G0W0@ωB97X-D3(BJ)//ωB97X-D3(BJ) predicts that gaseous Y(SMe)3 (name: tris(methanethiolato)yttrium) (remark: not checked against measurements) has an E<sub>B</sub> of occupied level 7 (numbered from the HOMO, degenerate levels grouped) of 15.2 eV, an E<sub>B</sub> of occupied level 8 (numbered from the HOMO, degenerate levels grouped) of 19.6 eV, an E<sub>B</sub> of occupied level 9 (numbered from the HOMO, degenerate levels grouped) of 23.9 eV and an E<sub>B</sub> of occupied level 10 (numbered from the HOMO, degenerate levels grouped) of 32.6 eV.
HISS gives a Ge dangling bond (backed by three O) with added OH near the interface of nitrided GeO2 on Ge(001) (a-GeO<sub>2</sub> side of interface 1, d = 5.1 Å) (remark: one site in one model; the site was built around H, so may be tight; a lower structure may be missing; not checked against measurements) an E<sub>b</sub> (positive if bound) relative to an isolated OH radical at fixed charge 0 of 4.57 eV, an E<sub>b</sub> (>0 bound, free OH radical reference) at midgap E<sub>F</sub> of Ge of 4.57 eV and an OH binding energy vs. the free radical, positive when bound, E<sub>F</sub> at the Ge CBM of 4.35 eV.
PBEsol predicts that disorder due to antisite defects in Pt<sub>2</sub>Al<sub>3</sub> (#164) (long-range atomic order 0.00, ordered limit 1, random limit 0) (remark: the lattice partly rebuilt itself on relaxing; a cell changed shape, which a film might not allow; not fully relaxed) has a typical d<sub>NN</sub>(Pt–Pt) of 2.80 Å, a typical nearest-neighbor distance from Pt to Al of 2.47 Å and a typical d<sub>NN</sub>(Al–Al) of 2.72 Å.
HSE06 gives a Mg<sub>Hf</sub>-Sr<sub>Hf</sub> pair in HfZrO<sub>4</sub> (#7) (polar orthorhombic phase, Hf and Zr in alternate (001) planes, charge -1, spin 1/2, about C1 symmetry, nucleus: Zr with 7 O at 2.04 to 2.50 Å, 3.46 Å from the atom with the most spin) (remark: this charge is never the stable one; the isotropic part is numerically unsure by about 3 MHz; the isotropic part lacks core polarization) a ⁹¹Zr principal hyperfine coupling constant of smallest magnitude of 3.87 MHz, a zirconium-91 principal hyperfine coupling (intermediate in magnitude) of 5.27 MHz and a largest-magnitude principal value of the ⁹¹Zr hyperfine tensor of 5.72 MHz.
r2SCAN gives Be<sub>C</sub> in MoC (#187) a QTAIM atomic charge q(Be) of 1.30 e, an atomic magnetic moment of beryllium of 0 μ_B, a V<sub>rel</sub> of 4.1 Å^3, a nearest Be–Mo separation of 2.25 Å and a nearest Be–C separation of 2.80 Å.
optB88-vdW//rev-vdW-DF2 predicts that the surface step Si<sub>3</sub>H<sub>8</sub>* + Cl* → SiH<sub>3</sub>SiH<sub>2</sub>SiH<sub>2</sub>* + HCl* on the Si-terminated TaSi<sub>2</sub>(10-12) surface carrying 7.9 preadsorbed Cl per nm² (lateral cell area: 1.53 nm²) (remark: the same calculation in rev-vdW-DF2 missed its lab check on clean surfaces' barriers; the surface itself rearranges; the layer rearranges into a lower form than its reference; an adsorbed state may be short-lived; it may split as it lands; the layer has a lower arrangement that the search missed; the barrier may be too high, as the path starts above the reactants' lowest state; the layer rearranges into a higher form than its reference, and a lower one may exist; may include a further rebuilding of the surface) has an activation barrier with respect to the separately adsorbed reactants of 2.33 eV.
r2SCAN ΔSCF on r2SCAN+rVV10 geometries gives a surface O atom (bonded to Si, and to V of the adsorbate; 0.1 Å above the adsorbate-free surface's top heavy atom) beside the adsorbed product of the step O-H* + VOCl3 → O-VCl3(OH)* on α-cristobalite SiO<sub>2</sub>(101) surface with 4.9 single silanol groups per nm² (0.61 nm⁻² coverage) (remark: its lab check passed, but had no case like this; the product may have lower forms) a binding energy E<sub>b</sub> of the oxygen 1s level with respect to the vacuum level of the surface without adsorbates (calibrated to one measured line) of 537.59 eV, a XPS chemical shift of O 1s from the substrate component of -0.38 eV, an O 1s core-level shift excluding final-state screening, relative to the same line of the substrate of 0.86 eV and a final-state term of ΔE<sub>B</sub>(O 1s) relative to the substrate peak of -1.24 eV.
optB88-vdW//rev-vdW-DF2 gives the surface step Co(CH<sub>2</sub>CHCH<sub>2</sub>)(CO)<sub>3</sub>(ads) → Co(CO)<sub>3</sub>(ads) + CH<sub>2</sub>CHCH<sub>2</sub>(ads) on Co/Si-terminated CoSi(100) with a preadsorbed CH<sub>2</sub>CHCH<sub>2</sub> coverage of 2.6 nm⁻² (lateral cell area: 1.56 nm²) (remark: the same calculation in rev-vdW-DF2 missed its lab check on clean surfaces' barriers; any barrier to entering the layer is left out) a transition-state level on the energy profile, with the gas-phase reactant as zero of -0.41 eV.
DD-PBE0 gives Y substituting for Hf at the (011) twin boundary in monoclinic HfO2 (charge -1, one solute atom per 1.13 nm²) (remark: not checked against measurements; no finite-size charge correction; the two grains differ in potential) an energy of the solute at its most stable segregation site minus that on a substitutional site in bulk HfO<sub>2</sub> of -0.93 eV.
LAK on r2SCAN geometries gives an O atom (bonded to 4 Zn; 2.97 Å from the defect) at interstitial H (charge -1; as a hydroxyl; nearest metals Zn at 2.5 Å, Zn at 2.5 Å, Zn at 2.5 Å, Zn at 2.8 Å and Ga at 3.2 Å) in amorphous In-Ga-Zn oxide (In:Ga:Zn = 1:1:4) (remark: such values missed their lab check; a learned potential made the glass; it may ionize in a larger cell; metals trap two of the electrons, and in HSE06 such forms are almost never as stable as charge +1) a NQCC C_Q for ¹⁷O of 3.33 MHz.
HSE06 at r2SCAN's lattice predicts that Mg on Al's site next to interstitial H in θ-Al2O3 (C2/m) (charge 0, C1 symmetry, local vibrational mode: the 2nd highest of 2, a bend or wag of H across its bond to O) has a harmonic frequency ω of 1240 cm⁻¹.
transition-state theory on r2SCAN+rVV10 gives the reaction Te-O + HF → Te-F + H-O of one molecule with one Te-O bond in amorphous phase of TeO<sub>2</sub> (one site chosen for a low-lying TS, d(Te–O) = 1.89 Å, ∠Te–O–Te = 107°, 4 O on the attacked Te, 2 Te on the leaving O) (remark: not checked against measurements; a learned potential made the glass; the highest of 3 saddles; rough, as the saddle's unstable mode wasn't resolved; no tunnelling or back reaction) a log10 prefactor (s⁻¹, incl. ZPE term, 25 °C) of 12.8, a log10 of the rate constant in s⁻¹ from the pre-reaction complex at 400 °C of 8.6, a log10 of the reaction rate per bond in s⁻¹ at 400 °C, in equilibrium with the gas at 1 bar of 7.3, a log10 prefactor (s⁻¹, incl. ZPE term, 400 °C) of 12.8, a log10 of the rate constant in s⁻¹ from the pre-reaction complex at 900 °C of 10.4 and a log10 of the reaction rate per bond in s⁻¹ at 900 °C, in equilibrium with the gas at 1 bar of 6.5.